Calculated properties

Y2Ni3Rh in No. 166 by DFT-r2SCAN → V/N 15.7 A^3/atom